First-principles data

Within r2SCAN meta-GGA, Ga<sub>4</sub>PtIr<sub>3</sub>Sr<sub>2</sub> (P-4m2) is found to have an imaginary part of the interband dielectric function at 3 eV of 11 and an imaginary part of the interband dielectric function at 5 eV of 5.0.
Pt<sub>3</sub>PdLa<sub>4</sub> (Pmm2) was studied in r2SCAN meta-GGA, where its imaginary part of the interband dielectric function at 3 eV equals 14 and its imaginary part of the interband dielectric function at 5 eV equals 8.6.
Ni<sub>13</sub>Lu<sub>4</sub>C<sub>4</sub> (Cmmm) was studied in r2SCAN meta-GGA, where its imaginary part of the interband dielectric function at 0.5 eV equals 72, its imaginary part of the interband dielectric function at 0.75 eV equals 51, its imaginary part of the interband dielectric function at 1 eV equals 35, its imaginary part of the interband dielectric function at 1.25 eV equals 27, its imaginary part of the interband dielectric function at 1.5 eV equals 23 and its imaginary part of the interband dielectric function at 2 eV equals 19.
Within r2SCAN meta-GGA, Ga<sub>2</sub>CuPtLa (P4/nmm) is found to have an imaginary part of the interband dielectric function at 0.5 eV of 75, an imaginary part of the interband dielectric function at 0.75 eV of 46, an imaginary part of the interband dielectric function at 1 eV of 33, an imaginary part of the interband dielectric function at 1.25 eV of 28, an imaginary part of the interband dielectric function at 1.5 eV of 21 and an imaginary part of the interband dielectric function at 2 eV of 15.
InHf<sub>6</sub>Sb<sub>2</sub> (P-62m) was studied in r2SCAN meta-GGA, where its imaginary part of the interband dielectric function at 0.5 eV equals 43, its imaginary part of the interband dielectric function at 0.75 eV equals 32, its imaginary part of the interband dielectric function at 1 eV equals 28, its imaginary part of the interband dielectric function at 1.25 eV equals 28, its imaginary part of the interband dielectric function at 1.5 eV equals 31 and its imaginary part of the interband dielectric function at 2 eV equals 23.
Within r2SCAN meta-GGA, Cu8Zn2Ga (C2/m) is found to have an imaginary part of the interband dielectric function at 3 eV of 9.6 and an imaginary part of the interband dielectric function at 5 eV of 6.2.
Within r2SCAN meta-GGA, NiS (P6<sub>3</sub>/m) is found to have an imaginary part of the interband dielectric function at 3 eV of 4.5 and an imaginary part of the interband dielectric function at 5 eV of 1.7.
Al<sub>10</sub>Rh<sub>2</sub>Y (Cmcm) was studied in r2SCAN meta-GGA, where its imaginary part of the interband dielectric function at 3 eV equals 19 and its imaginary part of the interband dielectric function at 5 eV equals 9.1.
Within r2SCAN meta-GGA, Sc<sub>4</sub>As<sub>2</sub>PS (P2/m) is found to have an imaginary part of the interband dielectric function at 0.5 eV of 1.8, an imaginary part of the interband dielectric function at 0.75 eV of 0.91, an imaginary part of the interband dielectric function at 1 eV of 2.7, an imaginary part of the interband dielectric function at 1.25 eV of 5.7, an imaginary part of the interband dielectric function at 1.5 eV of 7.4 and an imaginary part of the interband dielectric function at 2 eV of 8.7.
Within r2SCAN+rVV10, SrCa2N (R-3m) is found to have an imaginary part of the interband dielectric function at 3 eV of 3.1 and an imaginary part of the interband dielectric function at 5 eV of 3.0.
Within r2SCAN meta-GGA, TaZr<sub>3</sub> (Pmmn) is found to have an imaginary part of the interband dielectric function at 0.5 eV of 106, an imaginary part of the interband dielectric function at 0.75 eV of 70, an imaginary part of the interband dielectric function at 1 eV of 52, an imaginary part of the interband dielectric function at 1.25 eV of 38, an imaginary part of the interband dielectric function at 1.5 eV of 29 and an imaginary part of the interband dielectric function at 2 eV of 17.
Within r2SCAN meta-GGA, ZnCaBa<sub>2</sub> (P4/mmm) is found to have an imaginary part of the interband dielectric function at 0.5 eV of 45, an imaginary part of the interband dielectric function at 0.75 eV of 36, an imaginary part of the interband dielectric function at 1 eV of 25, an imaginary part of the interband dielectric function at 1.25 eV of 18, an imaginary part of the interband dielectric function at 1.5 eV of 16 and an imaginary part of the interband dielectric function at 2 eV of 7.1.